monoclinic Co2Pt2Ni7 [C2/m, monoclinic]
functional: PET-OMat-S (machine-learned potential)
remark: without LO-TO splitting
highest zone-center phonon frequency: 267 cm-1

monoclinic PtAu3Pd3Al [C2/c, monoclinic]
functional: EAM (force field)
remark: without LO-TO splitting
highest zone-center phonon frequency: 270 cm-1

orthorhombic silver tetraiodozincate (Ag2ZnI4) [Aem2, orthorhombic]
functional: GFN1-xTB (tight binding)
remark: without LO-TO splitting
highest zone-center phonon frequency: 179 cm-1

rhombohedral Ga3AlBSb5 [R3m, rhombohedral]
functional: PET-OMat-S (machine-learned potential)
remark: without LO-TO splitting
highest zone-center phonon frequency: 511 cm-1

TaCo4Au [F-43m]
functional: MACE-MPA-0 (machine-learned potential)
remark: without LO-TO splitting
highest zone-center phonon frequency: 288 cm-1

orthorhombic Pb2GeMgTe4 [Cmmm, orthorhombic]
functional: PET-OMat-S (machine-learned potential)
remark: without LO-TO splitting
highest zone-center phonon frequency: 151 cm-1

rhombohedral Na3VTe4 [R3m, rhombohedral]
functional: DFT (r2SCAN)
remark: without LO-TO splitting
highest zone-center phonon frequency: 286 cm-1

monoclinic ordered Zn0.375Hg0.625S [Pm, monoclinic]
functional: PET-OMAD-S (machine-learned potential)
remark: without LO-TO splitting
highest zone-center phonon frequency: 312 cm-1

tetragonal Mn5RuFe4 [P4/mmm, tetragonal]
functional: SevenNet-l3i5 (machine-learned potential)
remark: doubtful: it relaxed to a cell whose proportions differ from the given one's by over 8%; without LO-TO splitting
highest zone-center phonon frequency: 368 cm-1

monoclinic C12H16ZnN2S8 [C2/m, monoclinic]
functional: rVV10
remark: without LO-TO splitting
highest zone-center phonon frequency: 3115 cm-1

rhombohedral SrLa2SnO6 [R-3, rhombohedral]
functional: DFT (LDA)
remark: without LO-TO splitting
highest zone-center phonon frequency: 631 cm-1

monoclinic C7H5IO2 [P2_1, monoclinic]
functional: HSE06+D3(BJ)
remark: without LO-TO splitting
highest zone-center phonon frequency: 3288 cm-1

orthorhombic lithium stannate (Li2SnO3) [Cmc2_1, orthorhombic]
functional: MACE-MPA-0 (machine-learned potential)
remark: without LO-TO splitting
highest zone-center phonon frequency: 627 cm-1

Si2Ge3C [P3m1]
functional: MACE-MPA-0 (machine-learned potential)
remark: without LO-TO splitting
highest zone-center phonon frequency: 617 cm-1

hexagonal PtMn7 [P-6m2, hexagonal]
functional: DFT-PBEsol
remark: without LO-TO splitting
highest zone-center phonon frequency: 305 cm-1

monoclinic AuCu5Sn6 [C2/m, monoclinic]
functional: PET-MAD-S 1.6 (machine-learned potential)
remark: without LO-TO splitting
highest zone-center phonon frequency: 220 cm-1

trigonal Cd2ZnS2Se [P3m1, trigonal], pressurized to 4.5 GPa
functional: PET-MAD-S 1.6 (machine-learned potential)
remark: without LO-TO splitting
highest zone-center phonon frequency: 332 cm-1

rhombohedral Sc4Pd3In [R-3m, rhombohedral]
functional: PET-OMat-S (machine-learned potential)
remark: without LO-TO splitting
highest zone-center phonon frequency: 224 cm-1

Al4B3As7 [Imm2]
functional: PET-OMat-S (machine-learned potential)
remark: without LO-TO splitting
highest zone-center phonon frequency: 592 cm-1

Sn6Ge5Pb [P3m1]
functional: PET-MAD-S 1.6 (machine-learned potential)
remark: without LO-TO splitting
highest zone-center phonon frequency: 250 cm-1

monoclinic tetrafluorobenzene (C6H2F4) [P2_1/c, monoclinic], pressurized to 4 GPa
functional: HSE06+D3(BJ)
remark: without LO-TO splitting
highest zone-center phonon frequency: 3314 cm-1

trigonal PbBi2O6 [P-31m, trigonal]
functional: DFT-PBEsol
remark: without LO-TO splitting
highest zone-center phonon frequency: 534 cm-1

trigonal silver indium sulfide (AgInS2) [P3m1, trigonal]
functional: DFT-PBEsol
remark: without LO-TO splitting
highest zone-center phonon frequency: 317 cm-1

trigonal Sc2N3 [P-3m1, trigonal]
functional: DFT-PBEsol
remark: doubtful; without LO-TO splitting
highest zone-center phonon frequency: 473 cm-1